Computed values

rev-vdW-DF2 gives an ordered monolayer of the amine C10H6F17N (R-NH2 → RNH2*, R = 1H,1H,2H,2H-perfluorodecyl) on clean Cu(110) (1-molecule cell, 2.79 molecules/nm²) (remark: not checked against measurements; a thicker slab binds a little more weakly) a SAM formation energy per molecule vs the unfunctionalized surface and gas-phase precursor (negative if exothermic) of -1.54 eV and an area-normalised energy of reaction between the uncoated substrate and the vapour (negative when exothermic) of -4.3 eV/nm². r²SCAN ΔSCF on r²SCAN+rVV10 geometries gives a C atom (in C8H12Pt; bonded to H and 2 C, and to Ru of the surface; C-C 1.46 to 1.47 Å, C-surface Ru 2.33 Å) of reacted Pt(MeCp)Me3 (split into C8H12Pt (on Al and Ru), CH3 (on Al and Ru) and H (on Ru)) on bare, unpassivated (110) RuAl (surface coverage 1.00 nm⁻²) (remark: not checked against measurements; other products may be lower) a core-level C 1s binding-energy shift (relative to C bonded to H, 2 C and Pt in gaseous Pt(MeCp)Me3, a mean over 2 such atoms, after adding the adsorbate-free surface's work function) of -1.83 eV, an initial-state part of the C 1s shift (relative to C bonded to H, 2 C and Pt in gaseous Pt(MeCp)Me3, a mean over 2 such atoms, after adding the adsorbate-free surface's work function) of 0.60 eV and a final-state (screening) part of the C 1s shift (relative to C bonded to H, 2 C and Pt in gaseous Pt(MeCp)Me3, a mean over 2 such atoms, after adding the adsorbate-free surface's work function) of -2.43 eV. HISS predicts that the N_O defect in ferroelectric orthorhombic HfO2 (O site in a shell of 3 Hf, mean radius 2.10 Å, charge states +1 and 0 with net moments of 0 μB and 1 μB respectively) (remark: a lower electronic state was found; such values missed their lab check) has a Franck–Condon shift dFC in charge state +1, from the geometry of charge state 0 of 2.39 eV and a Franck–Condon shift dFC in charge state 0, from the geometry of charge state +1 of 4.70 eV. r2SCAN predicts that mode I cleavage on (01-12) in LiTaO3 (space group R3c) (LiNbO3-type, cleaved between atomic layers 1.03 Å apart to give Li- and O-terminated surfaces) (remark: on a k-mesh that may miss the band edges) has a calculated band gap at a rigid opening of 1.4 Å of 1.47 eV, a calculated band gap at a rigid opening of 1.9 Å of 0.81 eV, a calculated band gap at a rigid opening of 2.6 Å of 0.19 eV and a calculated band gap at a rigid opening of 3.6 Å of 0.08 eV. PBEsol ΔSCF on r²SCAN geometries predicts that Zn_Al-Ge_Al in alpha-Al2O3 (charge 0, atom: O with 2 Al at 1.84 to 1.86 Å, 1 Ge at 1.91 Å and 1 Zn at 2.26 Å, 1.9 Å from the defect) (remark: such values missed their lab check) has an O 1s binding energy shift with respect to the pristine bulk of -0.17 eV. HSE06 gives Zr_Y-F_O in cubic Y2O3 (space group Ia-3) (charge +1, spin 1/2, on the Y site with 6 O at a mean 2.28 Å, about C1 symmetry, nucleus: O with 4 Y at 2.24 to 2.32 Å, 3.9 Å from the atom with the most spin) an isotropic ¹⁷O hyperfine constant A_iso of -8.44 MHz, an electron–nuclear dipolar coupling constant T for ¹⁷O (A∥ = A_iso + 2T) of -1.89 MHz, a ¹⁷O CQ of -0.65 MHz, an electric field gradient asymmetry parameter of 0.59, an integrated spin magnetization in the atom's Voronoi volume of 0.032 electrons and a site-projected net spin of s character (PAW sphere) of 0.001 electrons. r²SCAN+rVV10 gives the etch step (*C)3CH + H(g) → (*C)2CH2 + *C• (H• breaking the C-C back bond) on H-saturated diamond(111) with every topmost C atom capped by one H (in-plane cell area of 0.88 nm²) (remark: charges from the smooth valence density) a transition-state Bader charge q of the reacting hydrogen atom of -0.05 e. ωB97M-V/SMD//B3LYP-D4 with 12 explicit outer waters gives the aqueous equilibrium [Ag(C2H8N2)(H2O)2]⁺ ⇌ [Ag(C2H8N2)(OH)] + H2O + H⁺ (ligand, in any protonation state: ethylenediamine) (remark: this method missed its lab check; the method's mean absolute error on like measurements is 1.6 log units) an acid dissociation exponent at 25 °C of 11.2 and a standard reaction Gibbs energy at 25 °C of 63.9 kJ mol⁻¹. PBEsol on r²SCAN geometries predicts that Os impurity in Hf (space group P63/mmc) (remark: the same calculation in r2SCAN missed its lab check on differences between solutes) has an equilibrium Ea for diffusion via vacancies, from the ground-state site of 3.19 eV. r²SCAN+rVV10 predicts that the reaction Ge-Ge + H2 → Ge-H + H-Ge of one molecule with one Ge-Ge bond in a-GeSe (one typical bond, r = 2.55 Å, attacked Ge with CN_Se = 2 and CN_Ge = 2, leaving Ge with CN_Se = 3 and CN_Ge = 1, leaving-atom angles to the bond 105°/115°/132°) (remark: not checked against measurements; a learned potential made the glass; includes a lasting rearrangement of the glass) has a pre-reactive complex energy relative to the separated reactants (free molecule and empty glass) of 0.47 eV. HSE06 gives the Ta_Ga defect in zinc-blende GaP (total spin moment of 2 μB in the 0 charge state and 1 μB in the -1 charge state) (remark: the spin is unsure; such values missed their lab check) a 0 K emission peak width (FWHM) for capture of a VBM hole by the -1 charge state of 0.12 eV. DD-PBE0 on HSE06 geometries predicts that N_O-Al_Ti in anatase (TiO2) (charge +1, spin 1/2, about Cs symmetry, nucleus: O with 3 Ti at 1.92 to 1.99 Å, 3.68 Å from the atom with the most spin, mean of 2 alike) has an isotropic ¹⁷O hyperfine constant A_iso of -2.18 MHz, an electron–nuclear dipolar coupling constant T for ¹⁷O (A∥ = A_iso + 2T) of -1.14 MHz, a ¹⁷O CQ of -1.11 MHz and an integrated spin magnetization in the atom's Voronoi volume of 0.006 electrons.